According to MACE-MPA-0 (machine-learned potential), C40 vanadium disilicide (-1% biaxial strain in the (11-20) plane) (remark: without LO-TO splitting) has a top optical phonon of 424 cm⁻¹.
According to r²SCAN, AlNaGeO$_4$ (I-4) (remark: without LO-TO splitting) has a top optical phonon of 889 cm⁻¹.